r²SCAN+rVV10 predicts that an Y2S3 (10-1)/cubic PbTiO3 (100) junction has a work per unit area to separate the interface into two free surfaces of 1.10 J/m2, a minimum atom–atom distance between film and substrate of 2.28 Å and an interfacial dipole of 1.27 eV.
r²SCAN+rVV10 gives a ZnO (11-20)/AgAlTe2 (101) junction a work per unit area to separate the interface into two free surfaces of 1.05 J/m2, a minimum atom–atom distance between film and substrate of 1.76 Å and an interfacial dipole of -0.326 eV.
r²SCAN+rVV10 gives a PtCoO2 (0001)/LaGa2 (0001) junction a work per unit area to separate the interface into two free surfaces of 5.25 J/m2, a minimum atom–atom distance between film and substrate of 2.22 Å and a Φ(PtCoO2) − Φ(LaGa2) of 4.46 eV.
r²SCAN+rVV10 gives a RuO2 (110)/ZrRu (110) junction a work per unit area to separate the interface into two free surfaces of 4.51 J/m2, a minimum atom–atom distance between film and substrate of 1.91 Å and a Φ(RuO2) − Φ(ZrRu) of 1.19 eV.
r²SCAN+rVV10 gives Fm-3m Li2S(110) on Pnma LaGaO3(100) a work per unit area to separate the interface into two free surfaces of 1.50 J/m2, a minimum atom–atom distance between film and substrate of 1.92 Å and an interfacial dipole of 0.334 eV.
r²SCAN+rVV10 gives a MgTe (10-10)/PbTi3O7 (001) junction, fit 2 a work per unit area to separate the interface into two free surfaces of 0.712 J/m2, a minimum atom–atom distance between film and substrate of 1.90 Å and an interfacial dipole of 1.11 eV.
r²SCAN+rVV10 gives an YF3 (010)/cubic C (110) junction a work per unit area to separate the interface into two free surfaces of 0.325 J/m2, a minimum atom–atom distance between film and substrate of 2.68 Å and an interfacial dipole of 0.0427 eV.
r²SCAN+rVV10 predicts that P-3m1 La2O3(0001) on R-3m KErS2(0001) has a work per unit area to separate the interface into two free surfaces of 0.326 J/m2, a minimum atom–atom distance between film and substrate of 2.91 Å and an interfacial dipole of 1.18 eV.